First-principles data

| compound | functional | lowest optical phonon at the zone centre (negative if imaginary) [cm⁻¹] |
|---|---|---|
| rutile germanium oxide | PET-OMat-S+D3(BJ) (machine-learned potential) | 115.3 |
| alpha-ThSi2-type lanthanum digermanide | PET-MAD-S 1.6 (machine-learned potential) | -28.52 |